Ge$_5$SSe$_2$Te$_2$ (space group Cm) by HSE06 hybrid DFT -> average volume per atom 24.7 Å³ per atom
Nb (space group Fddd), biaxially strained by +1.5% in the (010) plane, cell otherwise fixed by EAM (force field) -> strain-induced change in total energy 7.522 meV/atom, average in-plane normal stress (+ tensile, − compressive) 4.167 GPa
Cl (space group P2$_1$/c), at 3 gigapascals by HSE06+D3 -> theoretical lowest direct band-gap energy E$_{dir}$ 4.080 eV
GaAlS$_3$ (space group Cc) by r2SCAN+D3(BJ)-ATM -> CBM effective mass 0.37 mₑ
ZrTa$_2$Ru$_6$In$_3$ (space group Cmmm) by AM05 -> N(E) within ~0.4 eV of E$_F$ 0.261 states/eV per atom
MgCdZn$_2$O$_4$ (space group Pmm2) by r2SCAN-L -> CBM effective mass 0.19 mₑ
Ta5Pt2 (space group I4/mmm) by HSE06 hybrid DFT -> theoretical E$_g$ 0.00 eV
Tl$_2$Ti$_2$O$_7$ (space group C2/m) by N12 -> ε$_∞$ (isotropic average) 5.334, directionally averaged long-wavelength refractive index 2.309
Nb$_6$C$_2$ON$_3$ (space group Cm), biaxially strained by -2.4% in the (001) plane by r2SCAN meta-GGA -> N(E) within ~0.4 eV of E$_F$ 0.147 states/eV per atom, strain-induced change in total energy 24.37 meV/atom, average in-plane normal stress (+ tensile, − compressive) -14.38 GPa
CaZnGe (space group P4/nmm), on the lattice of CaZnSn by DFT (PBEsol) -> resistivity ρ at 300 K 72.1 μΩ-cm
InAlSb$_2$ (space group R3m), ε_[11-20] = +0.8%, uniaxial by r2SCAN meta-GGA -> strain-induced change in total energy 0.456 meV/atom, uniaxial stress (tension positive) 0.563 GPa
VCdI$_4$ (space group C2/m) by optB88-vdW -> theoretical E$_g$ 0.44 eV